{"formula": "ordered Cd0.2Zn0.8Te", "sg": "No. 119", "xc": "r2SCAN", "remark": "doubtful: it includes the strain energy of another functional's geometry", "E_f [eV per atom]": -0.55}
{"formula": "ScCu2GaO4", "sg": "No. 12", "xc": "WC", "remark": "doubtful: it includes the strain energy of another functional's geometry", "E_f [eV per atom]": -1.85}
{"formula": "Ru2PtNiAl4", "sg": "No. 123", "xc": "revPBE", "remark": "doubtful: it includes the strain energy of another functional's geometry", "E_f [eV per atom]": -0.76}
{"formula": "K5NaSe3", "sg": "P-62m", "xc": "SevenNet-l3i5 (machine-learned potential)", "E_f [eV per atom]": -0.97}
{"formula": "PbVGe2", "sg": "No. 156", "xc": "PBE", "remark": "doubtful", "E_f [eV per atom]": 0.22}
{"formula": "YRe2SiC", "sg": "Cmcm", "xc": "PBE", "E_f [eV per atom]": -0.48}
{"formula": "HfTiRuN3", "sg": "P3m1", "xc": "RPBE", "E_f [eV per atom]": -1.01}
{"formula": "Ge3Pb5O8", "sg": "No. 44", "xc": "SevenNet-0 (machine-learned potential)", "remark": "doubtful: it relaxed to a cell whose proportions differ from the given one's by over 8%", "E_f [eV per atom]": -1.19}